Computed values

low-density amorphous InGaZnO$_{4}$ (4.75 g/cm³), H atom (of a hydroxyl; nearest O at 0.968 and 2.53 Å; its O has In at 2.06 Å (which has 4 O), In at 2.30 Å (5 O)) at interstitial H (charge +1; as a hydroxyl; nearest metals In at 2.6 Å, In at 2.6 Å, Zn at 3.7 Å, Zn at 3.7 Å and Zn at 3.8 Å) by HSE06 on r2SCAN geometries (remark: such values missed their lab check, which had only other elements; a learned potential made the glass) → quadrupolar coupling C_Q(²H) 0.299 MHz, EFG asymmetry parameter η 0.09